Within PBE+D3(BJ), the tin zinc oxide SnZnO2 (space group P4mm) (at p = 3 GPa) is found to have a volume of 14.6 Å³/atom.